Simulation summary

Q: What does rev-vdW-DF2 give for Mo(CO)(NO)/Mo(110) (remark: this method missed its lab check)?
A: The formation energy (against Mo(s), CH4(g), H2O(g), NH3(g) and H2(g)) is 1.64 eV.

Q: What does r²SCAN+rVV10 give for the reaction O-H* + SiMe3(NMe2) → O-SiMe3* + HNMe2 (first ligand exchange) on monoclinic ZrO₂(001) with a bridging hydroxyl coverage of 7.5 OH/nm² (1.07 nm² cell)?
A: The zero-point correction to the activation barrier (from the adsorbed state) is 0.02 eV, the zero-point correction to the transition-state energy (relative to the separated reactants) is 0.03 eV, the zero-point correction to the adsorption energy before reaction is 0.01 eV and the zero-point correction to the reaction energy (from the separated reactants to the separated products) is 0.05 eV.

Q: What does hybrid DFT (HSE06) give for hydrogen substituting for oxygen (H_O) in a-InGaZnO₄ at a low density of 5.53 g/cm³ (mean over 3 sites with 1 Ga + 2 Zn around the site, Fermi level at the conduction band minimum, against ½O2 and ½H2) (remark: a learned potential made the glass; not checked against measurements; some of its traps are shallow in r2SCAN, and may ionise in a larger cell)?
A: The formation energy (charge -1) is 4.57 eV.

Task: estimate the HSE06 on r²SCAN geometries result for an O atom (of a hydroxyl; neighbours In at 2.19 Å (which has 5 O), In at 2.34 Å (6 O), In at 2.37 Å (6 O); H at 0.992 Å; 0.99 Å from the defect) at interstitial H (charge -1; as a hydroxyl; nearest metals In at 2.6 Å, In at 2.7 Å, In at 3.0 Å, In at 3.2 Å and In at 3.2 Å) in amorphous In2O3 (remark: such values missed their lab check; a learned potential made the glass; it may ionize in a larger cell; metals trap two of the electrons, and in HSE06 such forms are almost never as stable as charge +1; includes a lasting rearrangement of the glass; the sign means little, as η is near 1).
Answer: quadrupole coupling C_Q of ¹⁷O 4.73 MHz and field-gradient asymmetry η 0.96

Task: estimate the hybrid DFT (HSE06) result for a Si-on-O substitution in tetragonal perovskite lead titanate (on the 1b site with 1 Ti neighbours at a mean 1.76 Å) (remark: this charge state isn't settled).
Answer: distance from the Si atom to its nearest neighbour, O (charge +6) 1.68 Å, displacement of the Si atom from the lattice site (charge +6) 3.56 Å, distance from the Si atom to its nearest neighbour, Ti (charge -2) 2.31 Å and displacement of the Si atom from the lattice site (charge -2) 0.16 Å

Task: estimate the harmonic transition-state theory on rev-vdW-DF2 result for the reaction cyclo[C(CH3)CH2CH2CH2CH2]* → cyclo[C(CH3)CH2CH2CH2CH]* + H* on Rh(111) (remark: this method missed its lab check on barriers).
Answer: log10 of the forward rate constant in s⁻¹ (200 °C) 10.8, log10 of the forward rate constant in s⁻¹ (300 °C) 11.2, log10 of the forward rate constant in s⁻¹ (400 °C) 11.4 and log10 of the backward rate constant in s⁻¹ (300 °C, per site at unit coverages) 5.7

Q: What does rev-vdW-DF2//r²SCAN+rVV10 give for the reaction [C2H3O2]* + Mo(CO)6 → [C2H3O2]Mo(CO)5* + CO at a full inhibitor layer of acetic acid (bound by AcOH → C2H3O2* + ½ H2; 7.4 per nm²), less one molecule per cell, on bare (110) face of tungsten (1.48 nm² cell) (remark: not checked against measurements)?
A: The reaction energy (from the separated reactants to the adsorbed products) is 0.89 eV and the reaction energy (from the separated reactants to the separated products) is 1.01 eV.

Q: What does optB88-vdW//rev-vdW-DF2 give for SiClI2 adsorbed on Si-terminated TaSi2(10-12) (remark: the same calculation in rev-vdW-DF2 missed its lab check)?
A: The formation energy (against HCl(g), SiH4(g), HI(g) and H2(g)) is -3.55 eV.

Task: estimate the PBEsol + Landauer transport result for the Σ5 (670)/(9-20)[001] asymmetric tilt grain boundary in fcc Ir (remark: the same calculation in r2SCAN missed its lab check).
Answer: specific resistance 0.632 fΩ m², mean electron reflection probability (incident from the (670) grain) 56.2 %, mean electron reflection probability (incident from the (9-20) grain) 56.5 % and Landauer conductance per area 0.8921 ×10¹⁵ S/m²

Task: estimate the ωB97M-V//ωB97X-D3(BJ) result for gaseous FeCp(CO)2 (name: dicarbonyl(cyclopentadienyl)iron) (remark: not checked against measurements; the double hybrid and the other functionals disagree).
Answer: vertical electron affinity 0.64 eV, adiabatic electron affinity 1.02 eV and anion vertical detachment energy 1.27 eV

Q: What does PBE0-D3(BJ)//ωB97X-D3(BJ) give for the gas-phase dissociative ionization e⁻ + ZnEt(NiPr2) → ZnEt + NiPr2⁺ (rearranged) + 2 e⁻ (remark: not checked against measurements)?
A: The thermochemical threshold energy at 0 K is 8.06 eV.

Task: estimate the HISS result for interstitial H near the Si(001)/HfO₂ interface (7.9 Å into the Si from interface 2, the lower (001) face of Si against HfO2, bonded to 2 Si at charge +1, bonded to 1 Si at charge -1) (remark: one site in one model; its depth differs with its charge; the same calculation in HSE06 missed its lab check).
Answer: effective correlation energy U (charge 0) -0.17 eV

Task: estimate the PBEsol on rescaled r²SCAN geometries result for a free-standing wire, 0.44 nm across and running along [21̄1̄0], of osmium (space group P6₃/mmc) (3 atoms per repeat).
Answer: density of states at the Fermi level 0.695 states/(eV atom)

Task: estimate the ωB97M-V//ωB97X-D3(BJ) (ωB97X-V for some structures) result for the pre-reaction complex of the gas-phase addition RuOF₄ + H₂O → Ru(OH)₂F₄ (singlet) (remark: not checked against measurements).
Answer: enthalpy at 298 K relative to the separated reactants -49.9 kJ/mol

Q: What does HSE06 on r²SCAN+rVV10 geometries give for HfO₂, tetragonal, S.G. P42/nmc, 18.8% of cation sites occupied by Ti (stress-free, one quasi-random Hf26Ti6O64 cell) (remark: not checked against measurements; the tetragonal cell is distorted, and is tetragonal only on average)?
A: The highest filled level relative to the polar Pca21 phase's (aligned at the anions) is -0.11 eV and the lowest empty level relative to the polar Pca21 phase's (aligned at the anions) is 0.26 eV.

Task: estimate the RPBE ΔSCF on r²SCAN+rVV10 geometries result for an O atom (bonded to 2 H, and to Ti of the surface) of intact adsorbed H2O on clean TiN(100) (coverage 0.86 per nm²) (remark: its lab check passed, but had no case like this).
Answer: core-level O 1s binding energy (from the Fermi level, calibrated to one measured line) 534.08 eV

Task: estimate the r²SCAN+rVV10 result for methoxo(methyl)bis(methylcyclopentadienyl)hafnium adsorbed on a full inhibitor layer of pyridine (bound by pyridine → pyridine*; 2.5 per nm²), less one molecule per cell, on bare (0001) face of ruthenium (1.57 nm² cell) (remark: not checked against measurements).
Answer: molecular adsorption energy (negative if bound) -1.52 eV

Q: What does ωB97M-V//ωB97X-D3(BJ) give for gas-phase bond cleavage in WF₂Cl⁻ yielding WF₂ + Cl⁻ (remark: not checked against measurements; a ground state's spin is unsure)?
A: The dissociation energy at 0 K is 1.58 eV.

Task: estimate the hybrid DFT (HSE06) result for a Fe-on-Zn substitution in zinc oxide (remark: this charge state isn't settled).
Answer: distance from the Fe atom to its nearest neighbour, O (charge +1) 1.89 Å and displacement of the Fe atom from the lattice site (charge +1) 0.01 Å

Task: estimate the transition-state theory on optB88-vdW//r²SCAN+rVV10 result for bis(ethylcyclopentadienyl)ruthenium adsorbed on a full inhibitor layer of (dimethylamino)trimethylsilane (bound by SiMe3(NMe2) + H* → SiC3H9* + C2H7N; 3.9 per nm²) on amorphous Ta₂O₅ with 4.7 OH per 100 Å² of surface (1.27 nm² cell) (remark: not checked against measurements; crowded by its periodic images; one patch of a glass that a learned potential made; the slab has a lower form; with estimated vibrations).
Answer: Arrhenius activation energy of molecular desorption (250 °C) 0.99 eV, log10 of the rate constant of molecular desorption in s⁻¹ (150 °C) 6.5, log10 of the rate constant of molecular desorption in s⁻¹ (250 °C) 8.7 and log10 of the rate constant of molecular desorption in s⁻¹ (350 °C) 10.3

Task: estimate the r²SCAN+rVV10 result for a gain peak (mostly the umbrella of CH3 bonded to Si; the lower in wavenumber of 2 such) in the infrared difference spectrum (after less before, reacting groups only, field normal to the surface, 20 cm-1 line width) of the step O-H* + SiMe3Cl → O-SiMe3* + HCl on hydroxylated α-Al₂O₃(0001) (15.3 bridging OH/nm²) (1.4 nm² cell) (remark: such values missed their lab check in r2SCAN+rVV10; the product may have lower forms).
Answer: harmonic wavenumber 1234 cm-1

Q: What does CCSD(T)//PBE0-D3(BJ) give for the gas-phase reaction Ti(N(CH3)2)3Cp → Ti(N(CH3)2)2Cp + N(CH3)2 (remark: not checked against measurements)?
A: The reaction enthalpy at 298 K is 296.7 kJ/mol.

Task: estimate the r²SCAN on r²SCAN+rVV10 geometries result for a free-standing (001) slab of polar orthorhombic (Pca21) Hf₀.₅Zr₀.₅O₂ with 6 cation layers (polar axis c, Hf and Zr in alternate planes, 1×2 cell, with 2 × (OH⁻ added on the positive face and H⁺ added on the negative face), doped with 1 Si for Hf per 53 Å² cell, dopants in the outermost cation layer at the polarization's positive face) (remark: not checked against measurements).
Answer: solution energy (taking up α-cristobalite and giving off monoclinic HfO2) 0.184 eV per Si

Task: estimate the ωB97M-V//ωB97X-D3(BJ) result for gaseous BHMeCl (name: chloro(methyl)borane).
Answer: vertical ionization energy 11.03 eV and adiabatic ionization energy 10.65 eV

Q: What does DFT (r2SCAN) give for a free-standing wire, 0.98 nm across and running along [111], of cobalt monosilicide (space group P2₁3) (54 atoms per repeat, as Co27Si27, 300 K, current along the wire) (remark: not checked against measurements; partly reconstructed from the ideal cut; magnetic here, unlike the bulk, perhaps spuriously; the k-mesh may miscount a channel)?
A: The ballistic conductance (Fermi level shifted by -0.2 eV) is 1.01 G₀, the ballistic conductance (Fermi level shifted by -0.1 eV) is 0.767 G₀, the ballistic conductance (Fermi level shifted by +0.1 eV) is 1.31 G₀ and the ballistic conductance (Fermi level shifted by +0.2 eV) is 1.61 G₀.

Task: estimate the rev-vdW-DF2 result for TiCl₄ on the Si/Ti-terminated C54 TiSi₂(131) surface (a < b < c setting) (remark: this method missed its lab check on binding energies).
Answer: harmonic free energy of adsorption at 10 Pa (200 °C) -1.94 eV, harmonic free energy of adsorption at 10 Pa (300 °C) -1.68 eV and harmonic free energy of adsorption at 10 Pa (400 °C) -1.41 eV

Q: What does PBE0-D3(BJ) give for gaseous GaBr3(AsH3)?
A: The dipole moment is 5.08 D, the HOMO energy is -8.07 eV, the theoretical HOMO-LUMO gap is 6.30 eV, the zero-point energy is 70.9 kJ/mol, the standard entropy at 298 K is 439 J/(mol K) and the harmonic wavenumber of the strongest infrared band is 880 cm-1.

Q: What does LC-ωPBE-D3(BJ)/SMD//B3LYP-D4 give for H₂PO₄⁻-assisted hydrolysis of the Si–N bond in Si(NH₂)₃-NH₂ (a silicon nitride cluster model) in aqueous solution (3 further explicit waters, etchant at 1 mol/L, associative path) (remark: this method missed its lab check)?
A: The Gibbs energy of the seventh transition state relative to the separated reactants (Si-N breaks, 25 °C) is -21.4 kJ/mol and the Gibbs energy of the product complex relative to the separated reactants (25 °C) is -85.3 kJ/mol.

Q: What does r²SCAN on r²SCAN+rVV10 geometries give for an Sc_Al–O_N complex at the 180° domain wall lying in the (213̄0) plane of wurtzite AlN (an IDB* with a kink every 2½ cells, whose step moves those kinks, charge +1, defect at (0.333, 0.667, 0) and (-0.333, 0.333, 0) of the non-polar parent's cell, one defect per 123 Å² of wall) (remark: not checked against measurements; uncorrected for its images' field, which can attract the wall)?
A: The highest overall climb for the wall to pass the defect (easier direction) is 1.718 eV and the highest overall climb for the wall to pass the defect (harder direction) is 1.784 eV.

Q: What does ωB97M-V//r²SCAN+rVV10 give for XeF₂ on a Si(100)-(2×1) slab whose dimer atoms each carry one F (coverage 0.85 per nm², intact) (remark: not checked against measurements; at best metastable, as a reacted form is lower in r2SCAN+rVV10)?
A: The adsorption energy (negative if bound) is -0.73 eV.

Q: What does HSE06 (partly with r²SCAN force constants) + T-matrix and Boltzmann transport give for an As-on-Ga substitution in monoclinic gallium oxide (octahedral Ga site, charge +2, no free-carrier scattering, 1e20 defects/cm³) (remark: the same calculation in r2SCAN missed its lab check on dopants that give free carriers; the defect's scattering is probably a little low)?
A: The mean phonon-defect scattering rate from the force-constant change alone (1.5 THz) is 0.89 ns⁻¹, the mean phonon-defect scattering rate from the force-constant change alone (2 THz) is 5.7 ns⁻¹, the mean phonon-defect scattering rate from the force-constant change alone (3 THz) is 20 ns⁻¹, the mean phonon-defect scattering rate from the force-constant change alone (4 THz) is 55 ns⁻¹ and the mean phonon-defect scattering rate from the force-constant change alone (6 THz) is 64 ns⁻¹.

Q: What does hybrid DFT (HSE06) give for a Ni-on-Hf substitution in monoclinic hafnium oxide (net spin 1 μB at charge +1 and 2 μB at charge 0) (remark: the same atoms are lower as another defect; the spin is unsure)?
A: The mass-weighted displacement ΔQ between the charge states (+1/0) is 2.18 amu^½ Å and the largest displacement of an atom between the charge states (+1/0) is 0.25 Å.